Simulation summary

Within r2SCAN+D3(BJ)-ATM, Cs2ScInTe4 (C2) (remark: without LO-TO splitting) is found to have a highest phonon wavenumber at q = 0 (without LO–TO splitting) of 267 cm⁻¹.
AsBrS (P-1) (under 4 GPa pressure) was studied in rVV10 (remark: without LO-TO splitting), where its highest phonon wavenumber at q = 0 (without LO–TO splitting) equals 318 cm⁻¹.
Zr2Co3Al (R-3m) was studied in hybrid DFT (HSE06) (remark: without LO-TO splitting), where its highest phonon wavenumber at q = 0 (without LO–TO splitting) equals 440 cm⁻¹.
MoNb2Ru9 (P-3m1) was studied in DFT (r2SCAN) (remark: without LO-TO splitting), where its highest phonon wavenumber at q = 0 (without LO–TO splitting) equals 222 cm⁻¹.
Within PET-OMat-S (machine-learned potential), NaAgHgGeSSe3 (P1) (-2% biaxial strain in the (010) plane) (remark: without LO-TO splitting) is found to have a highest phonon wavenumber at q = 0 (without LO–TO splitting) of 344 cm⁻¹.
stannite Cu2HgSiTe4 (I-42m) (+1.6% uniaxial strain along [100]) was studied in DFT (r2SCAN) (remark: without LO-TO splitting), where its highest phonon wavenumber at q = 0 (without LO–TO splitting) equals 347 cm⁻¹.
Ag2Br6GeSn (R3) (under uniaxial strain of -4.5% in the [0001] direction) was studied in PET-MAD-S 1.6+D3(BJ) (machine-learned potential) (remark: without LO-TO splitting), where its highest phonon wavenumber at q = 0 (without LO–TO splitting) equals 190 cm⁻¹.
Within hybrid DFT (HSE06), V3Mo2 (R-3m) (at 6 GPa) (remark: without LO-TO splitting) is found to have a highest phonon wavenumber at q = 0 (without LO–TO splitting) of 295 cm⁻¹.
Within DFT-PBEsol, HgGa4P4Te (R3m) (on the lattice of HgGa4P4Se) (remark: without LO-TO splitting) is found to have a highest phonon wavenumber at q = 0 (without LO–TO splitting) of 377 cm⁻¹.
Within DFT (LDA), AlInSn2 (P4/mmm) (remark: without LO-TO splitting) is found to have a highest phonon wavenumber at q = 0 (without LO–TO splitting) of 192 cm⁻¹.
AlMgPt6 (Fm-3m) was studied in hybrid DFT (HSE06) (remark: without LO-TO splitting), where its highest phonon wavenumber at q = 0 (without LO–TO splitting) equals 287 cm⁻¹.
Within hybrid DFT (HSE06), Au2S3Si (Cc) (remark: without LO-TO splitting) is found to have a highest phonon wavenumber at q = 0 (without LO–TO splitting) of 592 cm⁻¹.
Nb5Ni (Cmmm) (-1% biaxial strain in the (001) plane) was studied in DFT (r2SCAN) (remark: without LO-TO splitting), where its highest phonon wavenumber at q = 0 (without LO–TO splitting) equals 250 cm⁻¹.
Within MACE-MPA-0 (machine-learned potential), NScSnZr (P6_3mc) (remark: without LO-TO splitting) is found to have a highest phonon wavenumber at q = 0 (without LO–TO splitting) of 428 cm⁻¹.
OsRh2Ta (P4/mmm) was studied in HISS (remark: doubtful: differences from other cells or methods may come from unequal k-meshes, smearings or other settings; without LO-TO splitting), where its highest phonon wavenumber at q = 0 (without LO–TO splitting) equals 247 cm⁻¹.
Within DFT-PBEsol, Al4AsP3 (R-3m) (remark: without LO-TO splitting) is found to have a highest phonon wavenumber at q = 0 (without LO–TO splitting) of 358 cm⁻¹.